When ZnO in P63mc (wurtzite structure, in compression along [0001], other stresses relaxed) is calculated with r²SCAN, the stiffness of the softest long-wavelength acoustic mode at 8% compressive strain is 11.7 GPa.